First-principles data

[hybrid DFT (HSE06)] IKZn [P4/nmm]: net magnetization = 0.00 Bohr magnetons per atom
[DFT (r2SCAN)] strontium cyanate (SrC₂O₂N₂) [R3c]: net magnetization = 0.00 Bohr magnetons per atom
[r2SCAN+rVV10] barium bromide (BaBr₂) [Pbcm]: net magnetization = 0.00 Bohr magnetons per atom
[r2SCAN+rVV10] antimony(III) fluoride (SbF₃) [R3̄]: net magnetization = 0.00 Bohr magnetons per atom
[DFT (r2SCAN)] wurtzite MgSe [P63mc]: net magnetization = 0.00 Bohr magnetons per atom
[DFT (r2SCAN)] Li2BeSiS4 [I-42m]: net magnetization = 0.00 Bohr magnetons per atom
[r2SCAN+rVV10] Lu₄Nb₃O₁₆V [P1]: net magnetization = 0.00 Bohr magnetons per atom
[DFT (r2SCAN)] gamma titanium aluminide (remark: the magnetic order is undecided): net magnetization = 0.00 Bohr magnetons per atom
[DFT (r2SCAN)] PdSbSe [P2₁3]: net magnetization = 0.00 Bohr magnetons per atom
[DFT (r2SCAN)] Sr6PdCd2 [P-62m]: net magnetization = 0.00 Bohr magnetons per atom
[DFT (r2SCAN)] Tc7Ge [P-6m2]: net magnetization = 0.00 Bohr magnetons per atom
[DFT (r2SCAN)] Y2Re2C3 [C2/m]: net magnetization = 0.00 Bohr magnetons per atom
[hybrid DFT (HSE06)] BN [F-43m]: net magnetization = 0.00 Bohr magnetons per atom
[DFT (r2SCAN)] Al₂CaN₂ [P6₃/mmc]: net magnetization = 0.00 Bohr magnetons per atom
[HSE06+D3] ScHTeS [Cmc21]: net magnetization = 0.00 Bohr magnetons per atom
[DFT (r2SCAN)] cubic pyrochlore yttrium pyrogermanate: net magnetization = 0.00 Bohr magnetons per atom
[r2SCAN+U] nickel aluminum oxide (NiAl₂O₄) [Imma]: net magnetization = 0.00 Bohr magnetons per atom
[r2SCAN+rVV10] Bi₂KPtRb [Cmcm]: net magnetization = 0.00 Bohr magnetons per atom
[DFT (r2SCAN)] BePd₃Sc [Pm3̄m]: net magnetization = 0.00 Bohr magnetons per atom
[r2SCAN+rVV10] H₂K₅ [R3̄m]: net magnetization = 0.00 Bohr magnetons per atom
[DFT (r2SCAN)] Na₂O₃Ti [C2/c]: net magnetization = 0.00 Bohr magnetons per atom
[DFT-PBE] ordered NaGeAs₀.₅P₀.₅ [R3m]: net magnetization = 0.00 Bohr magnetons per atom
[DFT (r2SCAN)] AsLiOs [P4/nmm]: net magnetization = 0.00 Bohr magnetons per atom
[DFT (r2SCAN)] BaPt₂Ra₃ [R3m]: net magnetization = 0.00 Bohr magnetons per atom
[DFT (r2SCAN)] SrRhGe3 [I4mm]: net magnetization = 0.00 Bohr magnetons per atom
[r2SCAN+rVV10] ILaO₄ [Cc]: net magnetization = 0.00 Bohr magnetons per atom
[DFT (LDA)] Mg₂S₄Sn [I4/mmm]: net magnetization = 0.00 Bohr magnetons per atom
[DFT (r2SCAN)] lithium borocarbide (LiBC) [P6₃/mmc]: net magnetization = 0.00 Bohr magnetons per atom
[DFT (r2SCAN)] SrBeSi [P-6m2]: net magnetization = 0.00 Bohr magnetons per atom
[DFT-PBEsol] Li₂NbO₂Pt [P6̄m2]: net magnetization = 0.00 Bohr magnetons per atom
[DFT (r2SCAN)] Sr2PdH4 [Pnma]: net magnetization = 0.00 Bohr magnetons per atom
[rev-vdW-DF2] scandium oxyiodide (ScOI) [Pmmn]: net magnetization = 0.00 Bohr magnetons per atom